Simulation summary

## a free-standing (-111) film of 6 cation layers cut from monoclinic (P21/c) ZrO2, with 2 H2O taken up on each face, doped with 1 Sr for Zr and 1 O vacancy per 44 Å² cell, dopants in the second cation layer
r2SCAN+rVV10 results
remark: not checked against measurements
mean effective co-ordination number of strontium: 7.5
average bond length around strontium: 2.476 Å
average Bader charge of Sr: 1.60 e
nearest oxygen vacancy–strontium distance: 3.67 Å
average change in bond vectors far from the dopants: 0.02 Å